Simulation summary

We ran RPBE ΔSCF on r2SCAN+rVV10 geometries on a surface W atom (bonded to 10 W, and to Ti and Br of the adsorbate; level with the adsorbate-free surface's top heavy atom; one of 4 alike) beside reacted TiBr4 (split into Br2Ti (on W) and 2 × Br (on W)) on adsorbate-free W(110) (coverage 0.88 × 10¹⁴ cm⁻²) (remark: its lab check passed, but had no case like this; other products may be lower) and found that its W 4f7/2 core-level binding energy relative to EF (calibrated against one experimental peak) is 31.11 eV and its W 4f7/2 binding energy shift relative to the substrate peak is -0.28 eV.